We ran SCAN on Mg2CdZn2Te5 (R3m) and found that its calculated band gap is 1.50 eV.